{"compound": "TiSi2O6", "space_group": "C2", "method": "PBEsol", "ΔEf [eV atom⁻¹]": -2.91}
{"compound": "VCoNiSi3", "space_group": "R3m", "system": "+3.6% axial strain in the [0001] direction", "method": "r²SCAN", "mean strain normal to the load axis [%]": -0.827}
{"compound": "Ge3Si3P8", "space_group": "Pm", "method": "PET-OMat-S (machine-learned potential)", "lowest zone-center optical phonon frequency (negative if imaginary) [cm-1]": -136.8}
{"compound": "NbFeCo3Cu3", "space_group": "P-4m2", "method": "PBEsol", "DOS within ~0.2 eV of EF [states/eV per atom]": 0.605, "spin polarization P close to the Fermi level [%]": -61.46, "maximum local spin moment [Bohr magnetons]": 2.794}
{"compound": "CoIr", "space_group": "P-3m1", "method": "vdW-DF-cx", "magnetization M [μB per atom]": 0.79}
{"compound": "ZrTiO2S2", "space_group": "Cmmm", "method": "HSE06", "remark": "doubtful: the step to a band edge, which was taken from another method's bands, may not hold here", "calculated bandgap [eV]": 0.00}
{"compound": "GaAlPSb", "space_group": "Pmm2", "method": "PBE", "remark": "without LO-TO splitting", "highest Γ-point phonon frequency [cm-1]": 379}
{"compound": "LiCaP", "space_group": "P-62m", "method": "GW (G0W0 from PBE)", "calculated bandgap [eV]": 2.52}
{"compound": "Li3Ag5O4", "space_group": "C2/m", "method": "r²SCAN", "calculated lowest direct bandgap [eV]": 1.113}
{"compound": "B5AlN6", "space_group": "R3", "method": "PBE", "mass density [g cm⁻³]": 3.419, "average nearest-neighbour interatomic distance [Å]": 1.597, "lattice parameter a [Å]": 4.614, "c [Å]": 13.05, "mean bond length between the B site and its 4 nearest neighbours [Å]": 1.600}
{"compound": "hafnium zirconate", "space_group": "I41/a", "method": "PBEsol", "ΔEf [eV atom⁻¹]": -3.55}
{"compound": "gallium(II) telluride", "system": "atomically thin sheet, in-plane strain: +1.5%, biaxial", "method": "PBE", "E_vac − E_VBM [eV]": 5.27}
{"compound": "NaZn4As3", "space_group": "P4/mmm", "method": "PBEsol", "mass density [g cm⁻³]": 5.221, "average nearest-neighbour interatomic distance [Å]": 2.620, "lattice parameter a [Å]": 4.062, "c [Å]": 9.819, "mean bond length between the Na site and its 20 nearest neighbours [Å]": 3.709}
{"compound": "Li2ClF", "space_group": "P4/mmm", "system": "+1.5% axial strain in the [100] direction", "method": "PBE", "E_strained − E_unstrained [meV atom⁻¹]": 0.461, "σ (uniaxial, tension positive) [GPa]": 1.045}
{"compound": "MnCo7", "space_group": "P4/mmm", "method": "PET-OMat-S (machine-learned potential)", "lowest zone-center optical phonon frequency (negative if imaginary) [cm-1]": 140.8}
{"compound": "copper cobalt tin selenide", "space_group": "Fmm2", "system": "+1.5% axial strain in the [001] direction", "method": "PBEsol", "longest center-to-vertex distance in the Sn coordination polyhedron [Å]": 2.635, "mean strain normal to the load axis [%]": -0.582}